Calculated properties

With DFT (PBEsol), we obtain for trigonal MoWN₂ in P3m1, no. 156 (+1.5% biaxial strain in the (0001) plane) a near-Fermi-level density of states (DOS, window half-width ≈ 0.4 eV) of 0.393 states/eV per atom.

Calculations on TiSi in Cmcm with DFT (PBEsol) yield a near-Fermi-level density of states (DOS, window half-width ≈ 0.4 eV) of 0.605 states/eV per atom.

Calculations on Y3Ni6Si2 in Im-3m (+2.4% uniaxial strain along [111]) with revTPSS (remark: doubtful: the average over energy may be far from the value at the Fermi level itself, and can even change the other way) yield a near-Fermi-level density of states (DOS, window half-width ≈ 0.4 eV) of 0.764 states/eV per atom.

Calculations on tetragonal Nb₃Si in I4̄, no. 82 (-2.25% biaxial strain in the (001) plane) with AM05 yield a near-Fermi-level density of states (DOS, window half-width ≈ 0.4 eV) of 0.716 states/eV per atom.

With SCAN, we obtain for orthorhombic VTi₃Si₈ in Amm2, no. 38 (-0.8% biaxial strain in the (001) plane) a near-Fermi-level density of states (DOS, window half-width ≈ 0.4 eV) of 0.332 states/eV per atom.

With DFT-LDA, we obtain for monoclinic SnHfS₄ in C2/m, no. 12 a near-Fermi-level density of states (DOS, window half-width ≈ 0.4 eV) of 0.150 states/eV per atom.

Calculations on trigonal W₃NbS₇Se in P3m1, no. 156 with GFN1-xTB (tight binding) yield a near-Fermi-level density of states (DOS, window half-width ≈ 0.4 eV) of 0.265 states/eV per atom, a modulus of rigidity (Hill average) of 29.08 GPa, an isotropic Young's modulus in the Voigt–Reuss–Hill (VRH) scheme of 74.99 GPa, an elastic constant C11 of 178.1 GPa, an elastic constant C12 of 37.51 GPa and an elastic constant C13 of 14.17 GPa.

Calculations on trigonal Co₂Ir in P3m1, no. 156 (at 6 GPa) with DFT (PBEsol) yield a near-Fermi-level density of states (DOS, window half-width ≈ 0.4 eV) of 1.141 states/eV per atom and a max. atomic spin moment m_s of 1.733 μB.

Calculations on orthorhombic WVGe₄ in Pmc2₁, no. 26 with rSCAN yield a near-Fermi-level density of states (DOS, window half-width ≈ 0.4 eV) of 0.398 states/eV per atom.

Calculations on rhombohedral In₆O in R3̄m, no. 166 with r2SCAN+rVV10 yield a near-Fermi-level density of states (DOS, window half-width ≈ 0.4 eV) of 0.296 states/eV per atom.

Calculations on orthorhombic Mo₃TaAs₄ in Fmm2, no. 42 with DFT (PBEsol) yield a near-Fermi-level density of states (DOS, window half-width ≈ 0.4 eV) of 0.516 states/eV per atom.

With rev-vdW-DF2, we obtain for HfTa2NbO8 in Imm2 a near-Fermi-level density of states (DOS, window half-width ≈ 0.4 eV) of 0.360 states/eV per atom.